Q: What does DFT-PBEsol give for Mg₂Ti₃O₈ (space group P6₃mc)?
A: The a is 5.903 angstrom and the unit-cell parameter c is 9.355 angstrom.

Q: What does DFT-PBEsol give for orthorhombic iridium monosilicide?
A: The D(E) averaged from about 0.2 eV below to about 0.2 eV above EF is 0.401 states/eV per atom.

Q: What does DFT-PBEsol give for a (100) slab of LaNi₂Ge₂ (space group I4/mmm) (film 4.2 angstroms in thickness)?
A: The avg. NN distance rNN is 2.406 angstrom, the film thickness measured between the outermost atomic centers is 2.590 angstrom and the shortest interatomic contact is 2.347 angstrom.

Task: estimate the DFT-PBE result for a (100) slab of CoPdSi₂ (space group P2₁) (film 9.2 angstroms in thickness).
Answer: D(E) averaged from about 0.2 eV below to about 0.2 eV above EF 0.459 states/eV per atom

Task: estimate the DFT-r2SCAN result for a Sb substitutional on Ge (SbGe) (6-fold site) in ordered Ge₁.₅Si₁.₅N₄ (space group Imm2) (1/6 substitution).
Answer: a 5.686 angstrom, b 5.748 angstrom, unit-cell parameter c 8.061 angstrom, average distance from the dopant site to its 6 nearest neighbors 2.066 angstrom and relative change in mean atomic volume 3.689 %

Task: estimate the DFT-PBEsol result for the (010) surface of SnSiGe (space group Cm) (8.4 Å film, hydrogen-capped) (remark: doubtful: it includes the strain energy of another functional's geometry).
Answer: excess energy per unit surface area vs. the bulk and free H₂ molecules 0.285 J m⁻²

Task: estimate the DFT-PBE result for TaWSi₄ (space group Cmmm).
Answer: D(E) averaged from about 0.4 eV below to about 0.4 eV above EF 0.253 states/eV per atom

Q: What does DFT-PBE give for rock-salt indium monotelluride?
A: The D(E) averaged from about 0.2 eV below to about 0.2 eV above EF is 0.498 states/eV per atom and the average band velocity magnitude at EF is 9.333 10⁵ m/s.

Task: estimate the PET-OMat-S (machine-learned potential) result for LuCoMnSi₂ (space group I4̄m2) (remark: without LO-TO splitting).
Answer: ω_max(Γ) 406 cm-1

Q: What does DFT-r2SCAN give for a (112̄0)-oriented film of KBiS₂ (potassium bismuth sulfide) (roughly 10 Å in thickness, outermost K sites occupied by Ag)?
A: The CBM depth below vacuum is 4.41 eV.

Q: What does PET-OMAD-S (machine-learned potential) give for ordered InSb₀.₁₂₅P₀.₃₇₅As₀.₅ (space group R3m)?
A: The transverse elastic wave velocity in the polycrystal is 2.214 km s⁻¹ and the Debye characteristic temperature from elastic data is 242.6 K.

Q: What does DFT-PBE give for CsPbBr3 (space group I4/mcm)?
A: The heat of formation is -1.41 eV atom⁻¹.

Task: estimate the DFT (LDA) result for an atomically thin sheet of ordered Mo₀.₅W₀.₅S₂ (space group Cm) (layer count 3) (remark: doubtful).
Answer: electron effective mass m* 0.82 m_0

Task: estimate the DFT-PBE result for Ge substituting for Sb (next to 1 Cu and 3 Mg) in SrMgCuSb2 (space group P3m1) (1 in 12) (remark: doubtful: it includes the strain energy of another functional's geometry).
Answer: ΔE_sub 1.02 eV

Task: estimate the rSCAN result for In substituting for Zn (site 3 of 3) in Zn6Te5Se (space group P31m) (16.7% In).
Answer: calculated max. energy gap near EF 1.025 eV and calculated HOMO-LUMO energy gap ΔEHL 0.000 eV

Task: estimate the r2SCAN0 result for MgSn3Zn2O6 (space group Pm).
Answer: calculated max. energy gap near EF 3.119 eV and calculated HOMO-LUMO energy gap ΔEHL 3.119 eV